First-principles data

crystal  space group  system  functional  remark  result
ferroelectric LiNbO3  -  substitutional Ni impurity at the Li site, 1 out of 8  GGA-PBEsol  -  net spin moment of the cell 1 μB; largest spin moment on one atom 1.120 μB
HgBr2  P-3m1  neutral Cu interstitial, 27-atom cell  HSE06+D3(BJ)  doubtful  net spin moment of the cell 1 μB